Calculated properties

Compound; Space group; Functional; Result
CsGeVCl6; P312; r2SCAN+U+rVV10; "occupied V 3d band centre relative to the VBM -2.37 eV; number of 3p electrons per chlorine atom in filled states 5.5; occupied Cl 3p band centre relative to the VBM -3.02 eV"
KGaSnS4; P-1; r2SCAN+rVV10; "occupied Sn 5s band centre relative to the VBM -7.77 eV; number of 5p electrons per tin atom in filled states 1.9; number of 3p electrons per sulfur atom in filled states 4.7; occupied S 3p band centre relative to the VBM -1.76 eV"
SrLaAgTeSe2; Cmcm; r2SCAN+rVV10; "occupied Te 5s band centre relative to the VBM -10.59 eV; number of 5p electrons per tellurium atom in filled states 4.9; occupied Te 5p band centre relative to the VBM -2.01 eV; number of 4p electrons per selenium atom in filled states 4.9; occupied Se 4p band centre relative to the VBM -2.06 eV"
Pb2MnI6; P-31m; r2SCAN+U+rVV10; occupied I 5p band centre relative to the VBM -1.69 eV
InIrSe3; R-3; r2SCAN+rVV10; occupied Se 4p band centre relative to the VBM -3.19 eV
CsBi2Cl7; Cmmm; r2SCAN+rVV10; occupied Cl 3p band centre relative to the VBM -1.91 eV
Li2SnVBr6; R3; r2SCAN+U+rVV10; occupied Br 4p band centre relative to the VBM -2.83 eV
Cs2RbLuCl6; Fm-3m; r2SCAN+rVV10; "occupied Lu 4f band centre relative to the VBM -2.14 eV; number of 3p electrons per chlorine atom in filled states 5.6; occupied Cl 3p band centre relative to the VBM -0.87 eV"
NaAgGaCl5; C2/c; r2SCAN+rVV10; occupied Cl 3p band centre relative to the VBM -2.31 eV
AuSbCl6; P-1; r2SCAN+rVV10; occupied Cl 3p band centre relative to the VBM -2.62 eV
KAcTe2; P63/mmc; r2SCAN+rVV10; "occupied Te 5s band centre relative to the VBM -9.50 eV; number of 5p electrons per tellurium atom in filled states 4.7; occupied Te 5p band centre relative to the VBM -1.13 eV"
BeCdSn2P4; I-4; r²SCAN; occupied P 3p band centre relative to the VBM -2.81 eV
Ag2GeTe3; Cmc21; r2SCAN+rVV10; "occupied Te 5s band centre relative to the VBM -11.43 eV; number of 5p electrons per tellurium atom in filled states 4.4; occupied Te 5p band centre relative to the VBM -2.87 eV"
NaAgNpBr6; P-31c; r2SCAN+U; occupied Br 4p band centre relative to the VBM -1.71 eV
KBiCuCl6; C2; r2SCAN+U+rVV10; "occupied Cu 3d band centre relative to the VBM -3.51 eV; number of 3p electrons per chlorine atom in filled states 5.5; occupied Cl 3p band centre relative to the VBM -1.77 eV"
BaLaCuTeSe2; Pnma; r2SCAN+rVV10; "occupied Cu 3d band centre relative to the VBM -1.85 eV; number of 5s electrons per tellurium atom in filled states 1.7; occupied Te 5s band centre relative to the VBM -10.46 eV; number of 5p electrons per tellurium atom in filled states 4.9; occupied Te 5p band centre relative to the VBM -2.11 eV; number of 4p electrons per selenium atom in filled states 4.9"
K2CeBiSe4; P2/m; r2SCAN+rVV10; "occupied Bi 6s band centre relative to the VBM -11.11 eV; number of 6p electrons per bismuth atom in filled states 2.2; number of 4p electrons per selenium atom in filled states 4.8; occupied Se 4p band centre relative to the VBM -2.72 eV"
NaBaPuCl6; P-31c; r2SCAN+U; occupied Cl 3p band centre relative to the VBM -2.66 eV
Janus SnSeS; P3m1; r2SCAN+rVV10; occupied S 3p band centre relative to the VBM -2.22 eV
Tl3RuBr7; P1; r2SCAN+rVV10; occupied Br 4p band centre relative to the VBM -2.30 eV
Ba2GaSbS5; Pnma; r2SCAN+rVV10; "occupied Sb 5s band centre relative to the VBM -7.70 eV; number of 5p electrons per antimony atom in filled states 2.4; number of 3p electrons per sulfur atom in filled states 4.9; occupied S 3p band centre relative to the VBM -1.79 eV"
indium monotelluride; R-3m; r2SCAN+rVV10; occupied Te 5p band centre relative to the VBM -2.78 eV
Tl3AtBr2; Immm; r2SCAN+rVV10; occupied Br 4p band centre relative to the VBM -2.34 eV
Ga2Te2ICl; Cm; r2SCAN+rVV10; "occupied Te 5p band centre relative to the VBM -2.19 eV; number of 5p electrons per iodine atom in filled states 5.2; occupied I 5p band centre relative to the VBM -1.68 eV; number of 3p electrons per chlorine atom in filled states 5.4; occupied Cl 3p band centre relative to the VBM -2.87 eV"